DFT results

HSE06 on r2SCAN geometries run on InGaZnO4 (amorphous, low density, 5.24 g/cm³), O atom (bonded to 2 In and 1 Zn at 1.90 to 2.09 Å), quenched, defect-free, sample ID 3 (remark: such values missed their lab check; a learned potential made the glass) finished: quadrupole coupling C_Q of ¹⁷O = 4.17 MHz
LAK on r2SCAN geometries run on amorphous multicomponent oxide with In, Ga and Zn cations in a mole ratio of 2:1:1, O atom (bonded to 1 In, 1 Ga and 1 Zn; 2.47 Å from the defect) at an O vacancy holding one H (charge -1; as H on metal; the missing O was bonded to 2 Ga and 1 Zn; nearest metals Ga at 1.7 Å, Ga at 1.9 Å, Zn at 2.4 Å, Ga at 2.6 Å and Ga at 3.7 Å) (remark: such values missed their lab check; a learned potential made the glass; the structure isn't a minimum in HSE06; metals trap two of the electrons, and in HSE06 such forms are almost never as stable as charge +1) finished: quadrupole coupling C_Q of ¹⁷O = 4.93 MHz